First-principles data

| Formula | Symmetry | Case | Theory | Remark | Result |
|---|---|---|---|---|---|
| InNi2Ti2 | P42/mnm | cell and coordinates from the r²SCAN meta-GGA | r2SCAN + Boltzmann transport with a constant mean free path | this method missed its lab check; so anisotropic that a polycrystal's value can lie far from the mean | normal Hall coefficient at 295 K (low field along a, negative for n-type conduction) 4.56 ×10⁻¹⁰ m³/C; low-field ordinary Hall coefficient R_H at 295 K for B ∥ c 6.58 ×10⁻¹⁰ m³/C; low-field ordinary Hall constant at 295 K, averaged over field directions (positive if hole-like) 5.24 ×10⁻¹⁰ m³/C |
| H-phase Ti2CS | - | cell and coordinates from the r²SCAN meta-GGA | r2SCAN + Boltzmann transport with a constant mean free path | this method missed its lab check | normal Hall coefficient at 295 K (low field along a, negative for n-type conduction) -20.4 ×10⁻¹⁰ m³/C; low-field ordinary Hall coefficient R_H at 295 K for B ∥ c -7.78 ×10⁻¹⁰ m³/C; low-field ordinary Hall constant at 295 K, averaged over field directions (positive if hole-like) -16.2 ×10⁻¹⁰ m³/C |
| Co6HfGe6 | P6/mmm | cell and coordinates from the r²SCAN meta-GGA | HSE06 + Boltzmann transport with a constant relaxation time | the same calculation in r2SCAN missed its lab check on Hall coefficients for a constant mean free path; so anisotropic that a polycrystal's value can lie far from the mean | normal Hall coefficient at 295 K (low field along a, negative for n-type conduction) 2.30 ×10⁻¹⁰ m³/C; low-field ordinary Hall coefficient R_H at 295 K for B ∥ c 5.42 ×10⁻¹⁰ m³/C; low-field ordinary Hall constant at 295 K, averaged over field directions (positive if hole-like) 3.34 ×10⁻¹⁰ m³/C |
| AgCd | Pm-3m | r2SCAN structure | r2SCAN + spin-orbit coupling + Boltzmann transport with a constant mean free path | the same calculation in r2SCAN missed its lab check; the lattice has imaginary phonons at 295 K in one or more functionals; the mean Hall coefficient's sign depends on the scattering that is assumed | low-field ordinary Hall constant at 295 K (positive if hole-like) 0.525 ×10⁻¹⁰ m³/C |
| Chevrel-phase Mo6NaSe8 | - | cell and coordinates from the r²SCAN meta-GGA | r2SCAN + spin-orbit coupling + Boltzmann transport with a constant mean free path | the same calculation in r2SCAN missed its lab check | normal Hall coefficient at 295 K (low field along a, negative for n-type conduction) 16.0 ×10⁻¹⁰ m³/C; low-field ordinary Hall coefficient R_H at 295 K for B ∥ c 6.18 ×10⁻¹⁰ m³/C; low-field ordinary Hall constant at 295 K, averaged over field directions (positive if hole-like) 12.7 ×10⁻¹⁰ m³/C |
| Zr5Ir3 | P63/mcm | r2SCAN structure | PBEsol + Boltzmann transport with a constant relaxation time | the same calculation in r2SCAN missed its lab check on Hall coefficients for a constant mean free path; so anisotropic that a polycrystal's value can lie far from the mean | normal Hall coefficient at 295 K (low field along a, negative for n-type conduction) 1.99 ×10⁻¹⁰ m³/C; low-field ordinary Hall coefficient R_H at 295 K for B ∥ c -27.0 ×10⁻¹⁰ m³/C; low-field ordinary Hall constant at 295 K, averaged over field directions (positive if hole-like) -7.67 ×10⁻¹⁰ m³/C |
| Ga4Ca | I4/mmm | cell and coordinates from the r²SCAN meta-GGA | LAK + Boltzmann transport with a constant mean free path | the same calculation in r2SCAN missed its lab check; so anisotropic that a polycrystal's value can lie far from the mean | normal Hall coefficient at 295 K (low field along a, negative for n-type conduction) 4.48 ×10⁻¹⁰ m³/C; low-field ordinary Hall coefficient R_H at 295 K for B ∥ c 6.52 ×10⁻¹⁰ m³/C; low-field ordinary Hall constant at 295 K, averaged over field directions (positive if hole-like) 5.16 ×10⁻¹⁰ m³/C |
| NiYSi3 | Cmmm | r2SCAN-relaxed structure, a < c < b | LAK + Boltzmann transport with a constant mean free path | the same calculation in r2SCAN missed its lab check; a component's sign depends on the scattering that is assumed; so anisotropic that a polycrystal's value can lie far from the mean | normal Hall coefficient at 295 K (low field along a, negative for n-type conduction) -0.606 ×10⁻¹⁰ m³/C; ordinary R_H at 295 K (H ∥ b, low-field limit, negative if electron-like) 4.84 ×10⁻¹⁰ m³/C; low-field ordinary Hall coefficient R_H at 295 K for B ∥ c -3.53 ×10⁻¹⁰ m³/C; low-field ordinary Hall constant at 295 K, averaged over field directions (positive if hole-like) 0.235 ×10⁻¹⁰ m³/C |